DFT results

Pb3(IO3)2Cl4 [C2/c] was studied in r²SCAN + SOC, where its valence-band spin splitting equals 0.00 meV, its spin-splitting parameter α of the valence band equals 0.00 eV Å, its magnitude of the conduction-band spin splitting equals 0.00 meV and its spin-splitting coefficient α_CB equals 0.00 eV Å. Within r²SCAN + SOC, KSc(C2O4)2·2H2O [P6222] is found to have a valence-band spin splitting of 0.00 meV and a magnitude of the conduction-band spin splitting of 0.00 meV.